Calculated properties

According to PBE, monoclinic SnWO$_{5}$ (Pm, #6) (+1.8% shear strain between [100] and [010]) has a shear component of the stress tensor of 0.954 GPa.